Task: estimate the r²SCAN on HSE06 geometries result for Be on Ga's site next to Hf on Ga's site in beta-Ga2O3 in C2/m (charge +1, spin 1/2, on the Ga site with 4 O at a mean 1.84 Å and the Ga site with 6 O at a mean 2.00 Å, about C1 symmetry, nucleus: Be with 4 O at 1.60 to 1.87 Å, part of the defect, 1.87 Å from the atom with the most spin).
Answer: isotropic hyperfine coupling constant for ⁹Be 3.31 MHz, ⁹Be anisotropic hyperfine parameter b (A∥ = a + 2b) -1.04 MHz, beryllium-9 nuclear quadrupole coupling constant (NQCC) 0.90 MHz and spin density integrated over the atom's Voronoi cell -0.009 electrons